1. In2IrSn (Cmcm, no. 63), 119Sn Mössbauer spectrum: r²SCAN Sn isomer shift δ (vs. CaSnO3 or SnO2) 2.28 mm/s, quadrupole splitting ΔE_Q of Sn -2.39 mm/s, electric field gradient V_zz at Sn 27.6 ×10²¹ V/m², tin electric field gradient (EFG) asymmetry parameter 0.51
2. AgRh2Sn (Fm-3m, no. 225), 119Sn Mössbauer spectrum: r²SCAN Sn isomer shift δ (vs. CaSnO3 or SnO2) 1.39 mm/s, quadrupole splitting ΔE_Q of Sn 0.00 mm/s
3. InSe4Sn2 (I-42d, no. 122), 119Sn Mössbauer spectrum: r2SCAN+rVV10 Sn isomer shift δ (vs. CaSnO3 or SnO2) 3.17 mm/s, quadrupole splitting ΔE_Q of Sn -0.20 mm/s, electric field gradient V_zz at Sn 2.10 ×10²¹ V/m², tin electric field gradient (EFG) asymmetry parameter 0.95
4. ZnGa6Sn (P-1), 119Sn Mössbauer spectrum: r²SCAN Sn isomer shift δ (vs. CaSnO3 or SnO2) 2.57 mm/s, quadrupole splitting ΔE_Q of Sn 1.03 mm/s, electric field gradient V_zz at Sn -12.4 ×10²¹ V/m², tin electric field gradient (EFG) asymmetry parameter 0.03
5. K4O3Sn (Pbca, no. 61), 119Sn Mössbauer spectrum: r²SCAN Sn isomer shift δ (vs. CaSnO3 or SnO2) 1.75 mm/s, quadrupole splitting ΔE_Q of Sn 1.38 mm/s, electric field gradient V_zz at Sn -16.6 ×10²¹ V/m², tin electric field gradient (EFG) asymmetry parameter 0.04
6. Au2Ni3Sn2 (R-3m, no. 166), 119Sn Mössbauer spectrum: r²SCAN Sn isomer shift δ (vs. CaSnO3 or SnO2) 1.61 mm/s, quadrupole splitting ΔE_Q of Sn -1.12 mm/s, electric field gradient V_zz at Sn 13.5 ×10²¹ V/m², tin electric field gradient (EFG) asymmetry parameter 0.00
7. Al3CoSn2Y3 (P-62m, no. 189), 119Sn Mössbauer spectrum: r²SCAN Sn isomer shift δ (vs. CaSnO3 or SnO2) 1.78 mm/s, quadrupole splitting ΔE_Q of Sn 1.27 mm/s, electric field gradient V_zz at Sn -15.3 ×10²¹ V/m², tin electric field gradient (EFG) asymmetry parameter 0.00
8. PdPtSn (P63/mmc, no. 194), 119Sn Mössbauer spectrum: r²SCAN Sn isomer shift δ (vs. CaSnO3 or SnO2) 1.40 mm/s, quadrupole splitting ΔE_Q of Sn -1.23 mm/s, electric field gradient V_zz at Sn 14.8 ×10²¹ V/m², tin electric field gradient (EFG) asymmetry parameter 0.00